Simulation summary

Within DFT-r2SCAN, B-doped Σ5 (001) twist grain boundary in fcc Cu (energetically preferred site, 0.64 nm² of boundary area per solute atom) is found to have a shortest B-Cu distance from the solute of 2.04 Å, a Bader charge of the B solute of -0.37 e and a Voronoi volume of the B solute of 8.0 Å³.